DFT results

At the MVS level, a (11$\bar{2}$0) slab of Hf$_{3}$N (#167) (11.0 Å thick film) shows a vacuum work function of 3.37 eV.
According to GGA-PBEsol, a neutral O vacancy (4-fold site) in CdSnWO6 (P42nm) (36-atom cell, from the pure elements) has an energy of formation of 3.55 eV.
At the GGA-PBEsol level, chlorine incorporated on the selenium sublattice in Al$_{2}$CdS$_{3}$Se (#1) (1 out of 5) shows a theoretical largest energy gap near the Fermi level of 2.309 eV and a theoretical HOMO-LUMO gap of 0.000 eV.
According to GGA-PBEsol, a (10$\bar{1}$0) slab of Po$_{3}$Ra$_{2}$Sr (#164) (13.1 Å thick film) (remark: doubtful: the cell's symmetry or starting geometry may have kept it from a lower structure) has a height difference between the highest and lowest nuclei in the film of 11.44 Å.
According to r²SCAN, Sn2SiSeS3 (Cm) has a formation energy of -0.53 eV per atom.
According to r²SCAN, a neutral aluminum vacancy (site 6 of 6) in Al$_{3}$As$_{4}$Ga (#156) (calculated in a cell of 64 atoms) has a mean outward relaxation of the nearest neighbours around the defect of -0.004 Å and a max. displacement of host atoms of 0.033 Å.
At the DSH level, neutral antisite titanium on the arsenic sublattice in As$_{2}$BaO$_{8}$Ti (#12) (calculated in a cell of 36 atoms) shows a theoretical largest energy gap near the Fermi level of 4.421 eV, a theoretical HOMO-LUMO gap of 2.041 eV, a M$_{tot}$ per cell of 1 μB and a maximum spin magnetic moment on a single atom of 0.735 μB.
At the r²SCAN level, a neutral titanium vacancy (site 1 of 2) in CrN$_{5}$Ti$_{2}$Zr$_{2}$ (#160) (calculated in a cell of 40 atoms) shows a mean outward relaxation of the nearest neighbours around the defect of 0.101 Å and a max. displacement of host atoms of 0.103 Å.
At the WC level, a (100) slab of AlGaPt$_{2}$Sr (#119) (8.4 Å thick film) shows a density of states N(E) averaged over approximately E$_{F}$ ± 0.2 eV of 0.453 states/eV per atom.
At the HISS level, NbFeIrAl (F-43m) (remark: doubtful: the run may have ended in a false, metastable or unconverged electronic or spin state) shows a density of states N(E) averaged over approximately E$_{F}$ ± 0.2 eV of 0.228 states/eV per atom, an electron spin polarization in an energy window around E$_{F}$ of 88.29 % and a maximum spin magnetic moment on a single atom of 1.741 μB.
At the r²SCAN level, neutral antisite phosphorus on the ruthenium sublattice in skutterudite CeP$_{12}$Ru$_{4}$ (calculated in a cell of 34 atoms) (remark: doubtful: the moment doesn't fit the electron count, so bands are partly filled on this k-mesh) shows a M$_{tot}$ per cell of 2.129 μB and a maximum spin magnetic moment on a single atom of 0.977 μB.
At the r²SCAN level, gallium incorporated on the silicon sublattice in andalusite (Al$_{2}$O$_{5}$Si) (1 out of 4) shows a ΔE$_{sub}$ of 5.68 eV.